First-principles data

LAK run on amorphous HfO2 layer between TaN(001) electrodes (remark: one small model of the interface) finished: Bader electrons gained by the electrode per unit interface area = -1.11 per nm²
LAK run on stack of monoclinic ZrO2(010) between TiN(001) electrodes with 5.5 more O per nm² (remark: one small model of the interface) finished: Bader electrons gained by the electrode per unit interface area = -6.34 per nm²
LAK run on amorphous HfO2 layer between TiN(001) electrodes (remark: one small model of the interface) finished: Bader electrons gained by the electrode per unit interface area = -0.59 per nm²
LAK run on tungsten-electrode MIM stack, W(110)/a-Al2O3/W(110) (remark: one small model of the interface) finished: Bader electrons gained by the electrode per unit interface area = -1.08 per nm²